Simulation summary

formula; symmetry; system; method; remark; binding energy (positive if they attract) [eV]
Cu; Fm-3m; Ru-N pair (Ru on Cu's site and interstitial N), 108-site supercell, 1.86 Å apart, sharing 4 host neighbours, N beside 5 Cu; RPBE on rescaled r²SCAN geometries; not checked against measurements; 0.648